Relaxed structures from a DFT study of these cases:
- interstitial N in RuTi (Pm-3m)
- a neutral Ru vacancy in RuTi (Pm-3m)
- N trapped at a vacancy of Ru in RuTi (Pm-3m)
- a neutral Ti vacancy in RuTi (Pm-3m)
- N trapped at a vacancy of Ti in RuTi (Pm-3m)
- N migration by the interstitial mechanism in RuTi (Pm-3m)

They can include metastable forms, forms that only their symmetry keeps from distorting, and reference structures, such as a clean host or a free molecule. Many lattices were held, and may come from another functional. Learned potentials proposed many of the starting structures, and made any amorphous part.

A supercell (1 N, 54 Ru and 54 Ti atoms), relaxed in r2SCAN:
109
Lattice="9.209 0 9.209 0 9.209 9.209 0 -9.209 9.209" pbc="T T T"
Ru 0.006 -3.063 3.07
Ru 0.004 0 3.099
Ru 0.006 3.064 3.07
Ru 3.07 0 3.463
Ti 1.518 -1.552 4.666
Ti 1.518 1.552 4.666
Ru 3.07 -3.079 6.166
Ru 6.149 0 6.166
Ru 3.07 3.079 6.166
Ru 3.07 0 6.268
Ti 1.531 -4.604 7.677
Ti 1.535 -1.534 7.704
Ti 4.604 -1.534 7.704
Ti 1.535 1.535 7.704
Ti 4.604 1.535 7.704
Ti 1.531 4.604 7.677
Ru 0.006 -6.145 9.208
Ru 3.07 -3.079 9.221
Ru 3.07 0 9.243
Ru 6.149 0 9.221
Ru 3.07 3.079 9.221
Ru 0.006 6.146 9.208
Ti 1.592 -7.731 10.743
Ti 1.536 -4.631 10.744
Ti 4.604 -4.631 10.744
Ti 1.528 -1.542 10.744
Ti 4.612 -1.542 10.744
Ti 7.702 -1.534 10.744
Ti 1.528 1.542 10.743
Ti 4.612 1.542 10.743
Ti 7.701 1.534 10.744
Ti 1.536 4.632 10.744
Ti 4.604 4.632 10.744
Ti 1.592 7.731 10.743
Ru 3.07 0 12.244
Ru 3.07 -6.143 12.309
Ru 6.134 -6.145 12.279
Ru 3.07 -3.079 12.267
Ru 6.146 -3.075 12.27
Ru 6.149 0 12.267
Ru 3.07 3.079 12.267
Ru 6.146 3.076 12.27
Ru 3.07 6.143 12.309
Ru 6.133 6.145 12.279
Ti 1.531 -4.604 13.81
Ti 4.609 -4.604 13.81
Ti 7.675 -4.604 13.808
Ti 1.535 -1.534 13.783
Ti 4.605 -1.534 13.783
Ti 7.674 -1.539 13.81
Ti 1.535 1.535 13.783
Ti 4.605 1.535 13.783
Ti 7.674 1.539 13.81
Ti 1.531 4.605 13.81
Ti 4.609 4.605 13.81
Ti 7.675 4.605 13.808
Ti 4.622 -7.657 13.875
Ti 4.622 7.657 13.875
Ru 3.07 0 15.218
Ru 9.202 -6.132 15.333
Ru 3.07 -3.079 15.321
Ru 6.147 -3.077 15.333
Ru 6.149 0 15.321
Ru 3.07 3.079 15.321
Ru 6.147 3.077 15.333
Ru 6.147 -6.132 15.363
Ru 9.202 -3.076 15.363
Ru 9.2 0 15.375
Ru 9.202 3.077 15.363
Ru 6.146 6.133 15.364
Ti 1.518 -1.552 16.821
Ti 4.622 -1.552 16.821
Ti 1.518 1.553 16.821
Ti 4.622 1.552 16.821
Ti 7.674 -7.67 16.886
Ti 4.609 -4.604 16.886
Ti 7.675 -4.604 16.889
Ti 7.675 -1.539 16.886
Ti 7.675 1.539 16.886
Ti 4.609 4.605 16.886
Ti 7.674 4.605 16.889
Ti 7.674 7.67 16.886
Ru 3.07 0 18.023
Ru 6.146 -6.133 18.426
Ru 3.07 -3.066 18.387
Ru 6.134 -3.064 18.417
Ru 9.203 -3.075 18.426
Ru 0.004 0 18.387
Ru 6.136 0 18.387
Ru 9.199 0 18.43
Ru 3.07 3.067 18.387
Ru 6.134 3.064 18.417
Ru 9.203 3.076 18.426
Ru 6.146 6.134 18.426
Ti 7.675 -4.604 19.953
Ti 4.547 -1.477 19.952
Ti 7.647 -1.534 19.953
N 3.071 -0.001 19.951
Ti 4.548 1.478 19.952
Ti 7.647 1.534 19.953
Ti 7.674 4.605 19.953
Ru 9.203 -3.075 21.48
Ru 6.136 0 21.518
Ru 9.199 0 21.475
Ru 9.203 3.076 21.479
Ti 7.675 -1.539 23.02
Ti 7.675 1.539 23.019
Ru 9.202 -3.077 24.542
Ru 9.2 0 24.53

A supercell (1 N, 53 Ru and 54 Ti atoms), relaxed in r2SCAN:
108
Lattice="9.209 0 9.209 0 9.209 9.209 0 -9.209 9.209" pbc="T T T"
Ru 0 0.028 3.097
Ti 1.536 -1.535 4.578
Ti 1.538 1.537 4.602
Ru 0 -6.131 6.139
Ru 0 -3.066 6.136
Ru 3.071 -3.067 6.138
Ru 0 -0.006 6.146
Ru 3.071 -0.002 6.137
Ru 0 3.06 6.134
Ru 0 6.135 6.142
Ti 1.536 -4.601 7.673
Ti 1.538 -1.536 7.67
Ti 4.63 -1.536 7.673
Ti 1.533 1.524 7.676
Ti 4.606 1.537 7.671
Ti 1.546 4.595 7.663
Ru 0 -6.124 9.209
Ru 3.069 -6.132 9.209
Ru 0 -3.064 9.209
Ru 3.072 -3.065 9.209
Ru 0 -0.024 9.209
Ru 3.062 -0.006 9.209
Ru 6.111 0.027 9.209
Ru 0 2.988 9.209
Ru 3.075 3.06 9.209
Ru 0.001 5.859 9.209
Ru 3.068 6.135 9.209
N 0.001 7.869 9.209
Ti 7.774 -1.444 10.643
Ti 1.436 7.765 10.643
Ti 1.506 -7.685 10.715
Ti 1.536 -4.601 10.745
Ti 4.605 -4.6 10.745
Ti 1.539 -1.536 10.748
Ti 4.63 -1.536 10.745
Ti 1.533 1.524 10.742
Ti 4.606 1.537 10.747
Ti 7.704 1.525 10.715
Ti 4.605 4.609 10.745
Ti 1.546 4.595 10.755
Ru 3.067 -9.202 12.275
Ru 0 -6.131 12.279
Ru 3.064 -6.139 12.273
Ru 6.133 -6.144 12.285
Ru 0 -3.066 12.282
Ru 3.071 -3.068 12.28
Ru 6.144 -3.06 12.274
Ru 0 -0.006 12.272
Ru 3.071 -0.002 12.281
Ru 6.142 0.007 12.275
Ru 0 3.06 12.284
Ru 3.076 3.065 12.285
Ru 6.146 3.07 12.273
Ru 0 6.135 12.275
Ru 3.066 6.149 12.274
Ru 6.138 6.141 12.28
Ti 4.605 -7.675 13.813
Ti 1.536 -4.6 13.813
Ti 4.605 -4.597 13.813
Ti 7.673 -4.6 13.813
Ti 1.536 -1.535 13.84
Ti 4.605 -1.53 13.814
Ti 7.673 -1.535 13.787
Ti 1.538 1.537 13.816
Ti 4.605 1.534 13.814
Ti 7.671 1.537 13.811
Ti 1.536 4.609 13.813
Ti 4.605 4.612 13.814
Ti 7.673 4.609 13.814
Ti 4.605 7.679 13.814
Ru 3.076 -6.145 15.342
Ru 6.138 -3.068 15.347
Ru 0 0.028 15.32
Ru 6.138 -0.002 15.346
Ru 6.133 3.065 15.343
Ru 6.142 -9.202 15.352
Ru 6.146 -6.139 15.354
Ru 3.065 -3.061 15.353
Ru 3.067 0.007 15.352
Ru 3.064 3.07 15.354
Ru 6.144 6.149 15.353
Ti 7.704 -7.685 16.912
Ti 4.605 -4.6 16.883
Ti 7.673 -4.601 16.882
Ti 4.58 -1.536 16.881
Ti 7.671 -1.536 16.878
Ti 1.506 1.524 16.912
Ti 4.603 1.537 16.88
Ti 7.676 1.524 16.885
Ti 4.605 4.609 16.883
Ti 7.663 4.595 16.872
Ti 1.436 -1.444 16.983
Ti 7.774 7.765 16.983
Ru 6.14 -6.132 18.418
Ru 6.137 -3.065 18.418
Ru 3.099 0.027 18.418
Ru 6.148 -0.006 18.418
Ru 6.135 3.06 18.418
Ru 6.142 6.135 18.418
Ti 7.673 -4.601 19.954
Ti 4.58 -1.536 19.955
Ti 7.671 -1.536 19.958
Ti 4.603 1.537 19.956
Ti 7.676 1.524 19.951
Ti 7.663 4.595 19.964
Ru 6.138 -0.002 21.49
Ti 7.673 -1.535 23.049
Ti 7.671 1.537 23.025

A supercell (1 N, 54 Ru and 53 Ti atoms), relaxed in r2SCAN:
108
Lattice="9.209 0 9.209 0 9.209 9.209 0 -9.209 9.209" pbc="T T T"
Ru 0.001 -3.068 3.077
Ti 1.534 -1.379 4.654
Ru 3.439 0.013 6.125
N 1.535 -0.115 6.253
Ti 1.534 1.484 7.52
Ti 1.535 -1.51 7.646
Ti 1.534 -4.591 7.676
Ti 4.639 -1.542 7.681
Ti 4.651 1.556 7.677
Ti 1.534 4.565 7.659
Ru 0.011 -6.143 9.211
Ru 3.058 -6.143 9.211
Ru 3.073 -3.079 9.217
Ru 3.096 0.004 9.216
Ru 6.161 0.003 9.217
Ru 0.001 3.062 9.206
Ru 3.068 3.062 9.206
Ru 0.009 6.133 9.214
Ru 3.059 6.133 9.214
Ti 1.534 -1.536 10.728
Ti 4.605 -1.543 10.743
Ti 1.534 1.532 10.703
Ti 4.599 1.539 10.742
Ti 1.534 4.606 10.742
Ti 4.601 4.609 10.739
Ti 1.534 -4.617 10.757
Ti 4.589 -4.617 10.755
Ti 7.687 -1.525 10.753
Ti 7.684 1.537 10.752
Ti 1.534 7.688 10.784
Ti 1.534 -7.678 10.858
Ru 3.094 -6.127 12.268
Ru 0.01 -3.072 12.281
Ru 3.059 -3.072 12.281
Ru 6.126 -3.077 12.274
Ru 0.013 0.001 12.274
Ru 3.056 0.001 12.274
Ru 6.105 0.002 12.272
Ru 9.159 -0.012 12.264
Ru 0.01 3.074 12.273
Ru 3.059 3.075 12.273
Ru 6.117 3.074 12.274
Ru 9.183 3.082 12.268
Ru 3.068 6.141 12.286
Ti 4.606 -7.655 13.795
Ti 1.535 -4.718 13.816
Ti 4.595 -4.612 13.811
Ti 7.678 -4.604 13.809
Ti 1.535 -1.559 13.811
Ti 4.578 -1.536 13.816
Ti 7.627 -1.538 13.792
Ti 1.534 1.538 13.809
Ti 4.587 1.533 13.813
Ti 7.672 1.554 13.794
Ti 1.535 4.644 13.816
Ti 4.6 4.605 13.809
Ti 7.684 4.597 13.811
Ti 4.652 7.671 13.792
Ru 6.173 -6.134 15.345
Ru 0.014 -3.075 15.347
Ru 3.055 -3.075 15.347
Ru 6.116 -3.078 15.345
Ru 9.183 -3.079 15.344
Ru 0.034 -0.002 15.349
Ru 3.035 -0.002 15.349
Ru 6.019 0.001 15.346
Ru 8.839 0.013 15.334
Ru 0.013 3.073 15.347
Ru 3.056 3.073 15.347
Ru 6.105 3.075 15.346
Ru 3.096 6.13 15.344
Ru 6.162 6.131 15.345
Ru 3.119 -6.123 15.359
Ru 9.16 3.086 15.359
Ti 7.7 -7.677 16.884
Ti 4.591 -4.614 16.873
Ti 7.673 -4.604 16.89
Ti 1.534 -1.544 16.892
Ti 4.585 -1.539 16.887
Ti 7.639 -1.541 16.889
Ti 1.534 1.535 16.907
Ti 4.578 1.532 16.884
Ti 7.627 1.556 16.886
Ti 4.605 4.605 16.89
Ti 7.687 4.595 16.873
Ti 7.694 7.67 16.887
Ru 6.152 -6.136 18.425
Ru 6.126 -3.076 18.424
Ru 9.205 -3.08 18.426
Ru 0.013 0.001 18.424
Ru 3.055 0.001 18.424
Ru 6.117 0.003 18.426
Ru 9.182 0.004 18.425
Ru 6.125 3.073 18.425
Ru 6.152 6.133 18.424
Ti 7.676 4.609 19.948
Ti 7.689 -4.617 19.964
Ti 4.591 -1.525 19.962
Ti 7.673 -1.543 19.952
Ti 4.594 1.537 19.961
Ti 7.679 1.539 19.951
Ru 6.152 -3.077 21.483
Ru 3.119 -0.012 21.473
Ru 6.173 0.002 21.481
Ru 6.161 3.074 21.483
Ti 7.7 -1.535 23.025
Ti 7.691 1.534 23.022
Ru 6.259 0.001 24.555

A supercell (1 N, 54 Ru and 53 Ti atoms), relaxed in r2SCAN:
108
Lattice="9.209 0 9.209 0 9.209 9.209 0 -9.209 9.209" pbc="T T T"
Ru 1.622 1.421 4.496
Ti 1.554 -1.393 4.568
Ru 0.006 -6.133 6.146
Ru 3.064 -3.062 6.137
Ru 0.016 3.049 6.117
Ru 3.068 3.079 6.148
Ru 0.008 6.125 6.141
Ru 3.057 -0.016 6.215
Ti 1.531 1.534 7.626
Ti 4.608 1.534 7.645
Ti 1.535 -4.605 7.673
Ti 1.534 -1.544 7.669
Ti 4.619 -1.549 7.66
Ti 1.54 4.601 7.671
Ru 3.064 -6.141 9.218
Ru 0.002 -3.074 9.205
Ru 3.073 -3.071 9.206
Ru 0.006 0 9.202
Ru 3.076 -0.002 9.216
Ru 6.135 0 9.206
Ru 9.198 0 9.212
Ru 0.008 3.071 9.195
Ru 3.071 3.071 9.203
Ru 6.136 3.072 9.209
Ru 3.058 6.141 9.212
Ti 1.533 -4.609 10.735
Ti 4.619 -4.617 10.731
Ti 1.541 -1.532 10.747
Ti 4.599 -1.534 10.744
Ti 7.654 -1.549 10.73
Ti 1.546 1.532 10.73
Ti 4.606 1.54 10.742
Ti 7.677 1.535 10.738
Ti 1.532 4.605 10.744
Ti 4.599 4.63 10.747
Ti 1.521 7.691 10.76
Ti 1.555 -7.711 10.884
Ru 3.055 -6.063 12.264
Ru 6.144 -6.137 12.279
Ru 0.006 -3.076 12.278
Ru 3.076 -3.061 12.276
Ru 6.134 -3.071 12.279
Ru 9.2 -3.067 12.279
Ru 0.078 0.001 12.28
Ru 3.092 0.002 12.281
Ru 6.138 -0.002 12.277
Ru 9.154 -0.016 12.261
Ru 0.012 3.074 12.28
Ru 3.074 3.061 12.281
Ru 6.137 3.072 12.278
Ru 3.038 6.119 12.281
Ti 4.39 -7.779 13.707
Ti 4.531 7.767 13.732
Ti 1.531 -4.65 13.813
Ti 4.609 -4.633 13.813
Ti 7.672 -4.604 13.815
Ti 1.545 -1.547 13.811
Ti 4.606 -1.536 13.821
Ti 7.678 -1.54 13.813
Ti 1.543 1.537 13.816
Ti 4.623 1.539 13.818
Ti 7.725 1.533 13.811
Ti 1.533 4.638 13.818
Ti 4.603 4.629 13.815
Ti 7.672 4.601 13.81
Ru 6.125 -6.14 15.346
Ru 9.207 -3.057 15.346
Ru 3.074 0.002 15.341
Ru 6.148 3.067 15.347
Ru 6.134 6.14 15.344
Ru 3.072 -3.074 15.351
Ru 6.136 -3.07 15.351
Ru 0.012 0.001 15.353
Ru 6.138 0 15.353
Ru 9.187 -0.014 15.367
Ru 3.072 3.071 15.35
Ti 7.671 -7.673 16.882
Ti 4.608 -4.595 16.891
Ti 7.67 -4.608 16.88
Ti 1.532 -1.535 16.883
Ti 4.599 -1.531 16.911
Ti 7.659 -1.545 16.893
Ti 1.533 1.539 16.917
Ti 4.602 1.535 16.909
Ti 7.671 1.533 16.881
Ti 4.595 4.597 16.877
Ti 7.665 4.606 16.884
Ti 7.676 7.677 16.876
Ru 9.207 -6.143 18.431
Ru 6.126 -3.063 18.426
Ru 3.036 0.002 18.399
Ru 6.14 0.002 18.425
Ru 6.134 3.065 18.42
Ru 6.14 6.134 18.414
Ru 9.207 6.14 18.419
Ti 7.66 -4.594 19.944
Ti 7.676 -1.54 19.949
Ti 7.684 1.545 19.947
Ti 4.532 1.455 20.047
Ti 7.676 4.597 19.956
Ti 4.489 -1.426 20.062
Ru 9.187 -6.121 21.474
Ru 6.139 -3.064 21.491
N 4.389 0.005 21.491
Ru 6.402 0.007 21.496
Ti 7.684 -1.542 23.033
Ti 7.661 1.548 23.035
Ru 6.144 -0.001 24.559
